Simulation summary

bare Co(0001) slab, surface Co atom (bonded to 9 Co, and to C of the adsorbate; level with the adsorbate-free surface's top heavy atom; one of 2 alike) beside the adsorbed product of the step ZnEt2 → ZnEt* + Et*, adsorbed at a surface density of 1.19 × 10¹⁴ per cm² | RPBE ΔSCF on r2SCAN+rVV10 geometries (remark: its lab check passed, but had no case like this; the product may have lower forms; about the mean of a spin-split line) | Co 2p3/2 core-level shift with respect to the substrate line: -0.12 eV